Computed values

HSE gives an In atom (bonded to 4 O at 1.99 to 2.42 Å and 1 N at 2.17 Å; bonded to the added N; 0.5 Å into the amorphous SiO2 from the interface) at an O vacancy with added N (charge -1; at the interface) in a stack of all-amorphous SiO₂-on-InGaZnO₄ stack (remark: one small model of the interface; includes a wider rearrangement of the stack) an IAO atomic charge of indium in the electronic ground state of 1.26 e.

HSE predicts that an In atom (bonded to 4 O at 2.02 to 2.14 Å and 1 F at 2.10 Å; bonded to the added F; 2.7 Å into the amorphous InGaZn4O7 from the interface) at an O vacancy with added F (charge +1; 1.0 Å into the amorphous InGaZn4O7 from the interface) in a stack of all-amorphous Al₂O₃-on-InGaZn₄O₇ stack (remark: one small model of the interface; includes a wider rearrangement of the stack) has an IAO atomic charge of indium in the electronic ground state of 1.20 e.